DFT results

gas-phase reaction Nb(O)Et3 → Nb(O)Et2 + Et / PBE0-D3(BJ) (remark: not checked against measurements) / bond dissociation enthalpy at 298 K 249.6 kJ/mol / reaction entropy at 298 K and 1 bar 158 J/(mol K)
gas-phase reaction Mo(PhEt)2 → Mo(PhEt) + PhEt, PhEt: ethylbenzene / r²SCAN-D4//PBE0-D3(BJ) (remark: not checked against measurements) / bond dissociation enthalpy at 298 K 355.3 kJ/mol
gas-phase reaction GeCl4(SMe2) → GeCl4 + Me2S / ωB97M(2)//PBE0-D3(BJ) (remark: not checked against measurements; a ligand is only loosely held) / bond dissociation enthalpy at 298 K 12.5 kJ/mol
gas-phase reaction Rh(MeCp)(C4H6) → Rh(MeCp) + butadiene, C4H6: butadiene / ωB97M-V//PBE0-D3(BJ) (remark: not checked against measurements; unsure, as CCSD(T) disagrees) / bond dissociation enthalpy at 298 K 310.6 kJ/mol / Gibbs energy of reaction at 298 K and 1 bar 247 kJ/mol / Gibbs energy of reaction at 500 K and 1 bar 203 kJ/mol / Gibbs energy of reaction at 700 K and 1 bar 160 kJ/mol
gas-phase reaction ZnH(OiPr) → ZnH + OiPr / PBE0-D3(BJ) (remark: not checked against measurements) / bond dissociation enthalpy at 298 K 352.1 kJ/mol / reaction entropy at 298 K and 1 bar 155 J/(mol K)
the gas-phase reaction Zn(iBu)2 → Zn(iBu) + iBu / ωB97M(2)//PBE0-D3(BJ) (remark: the same calculation in ωB97M-V missed its lab check) / bond dissociation enthalpy at 298 K 297.8 kJ/mol
the gas-phase reaction InCl2(OPh) → InCl2 + OPh / PBE0-D3(BJ) (remark: not checked against measurements) / bond dissociation enthalpy at 298 K 203.6 kJ/mol / reaction entropy at 298 K and 1 bar 170 J/(mol K)
gas-phase reaction TaCl3(NMe2)2 → TaCl2(NMe2)2 + Cl / r²SCAN-D4//PBE0-D3(BJ) / bond dissociation enthalpy at 298 K 382.7 kJ/mol
the gas-phase reaction Si(NHMe)(OMe)3 → Si(OMe)3 + NHMe / PBE0-D3(BJ) (remark: not checked against measurements) / bond dissociation enthalpy at 298 K 431.6 kJ/mol / reaction entropy at 298 K and 1 bar 180 J/(mol K)
gas-phase reaction GeCl3(OEt) → GeCl2(OEt) + Cl / PBE0-D3(BJ) / bond dissociation enthalpy at 298 K 371.8 kJ/mol / reaction entropy at 298 K and 1 bar 146 J/(mol K)
gas-phase reaction AlMe3(py) → AlMe3 + pyridine, py: pyridine / CCSD(T)//PBE0-D3(BJ) / bond dissociation enthalpy at 298 K 111.4 kJ/mol
gas-phase reaction SnH3(SMe) → SnH3 + SMe / r²SCAN-D4//PBE0-D3(BJ) (remark: not checked against measurements) / bond dissociation enthalpy at 298 K 269.6 kJ/mol
gas-phase reaction TaI3 → TaI2 + I / ωB97M(2)//PBE0-D3(BJ) (remark: a ground state's spin is unsure) / bond dissociation enthalpy at 298 K 321.1 kJ/mol
gas-phase reaction Ir(Me-amd)(CO)2 → Ir(Me-amd)(CO) + CO, Me-amd: N,N'-dimethylacetamidinato / CCSD(T)//PBE0-D3(BJ) (remark: not checked against measurements) / bond dissociation enthalpy at 298 K 270.1 kJ/mol
gas-phase reaction TaF4(NEt2) → TaF4 + NEt2 / PBE0-D3(BJ) (remark: not checked against measurements) / bond dissociation enthalpy at 298 K 344.7 kJ/mol / reaction entropy at 298 K and 1 bar 190 J/(mol K)
gas-phase reaction SF3 → SF2 + F / ωB97M(2)//PBE0-D3(BJ) (remark: not checked against measurements) / bond dissociation enthalpy at 298 K 234.1 kJ/mol